{"compound": "(100) SrPdAgAs₂ surface", "space_group": "P4/nmm", "system": "4.4-Å-thick slab", "method": "HSE06", "remark": "doubtful: it includes the strain energy of another functional's geometry", "surface energy [J/m2]": 0.73}
{"compound": "(001) FePd₃Au surface", "space_group": "C2/c", "system": "9.0-Å-thick slab", "method": "r²SCAN", "surface energy [J/m2]": 1.41}
{"compound": "LaCu2P2", "space_group": "I4/mmm", "system": "(100) surface, 3.9 Å film", "method": "LDA", "remark": "doubtful: it includes the strain energy of another functional's geometry", "surface energy [J/m2]": 1.27}
{"compound": "(101) Hf₄CuGa surface", "space_group": "P4/mcc", "system": "8.1-Å-thick slab", "method": "optB88-vdW", "remark": "doubtful: it includes the strain energy of another functional's geometry", "surface energy [J/m2]": 1.92}
{"compound": "FePd5", "space_group": "Cmmm", "system": "(010) surface, 5.7 Å film", "method": "MEAM (force field)", "surface energy [J/m2]": 1.79}
{"compound": "MgRh2Si", "space_group": "Fm-3m", "system": "(110) surface, 10.5 Å film", "method": "MACE-MPA-0 (machine-learned potential)", "surface energy [J/m2]": 1.36}
{"compound": "(101) Hf₃Si₂ surface", "space_group": "P4/mbm", "system": "6.4-Å-thick slab", "method": "HSE06", "remark": "doubtful: it includes the strain energy of another functional's geometry", "surface energy [J/m2]": 2.54}
{"compound": "(001) Pd₈AuIn₂ surface", "space_group": "C2/m", "system": "12.1-Å-thick slab", "method": "PBEsol", "surface energy [J/m2]": 1.63}